DFT results

When ordered Ba0.75Sr0.25BrI in I4mm, #107 is calculated with PBEsol, the incompressibility is 27 GPa.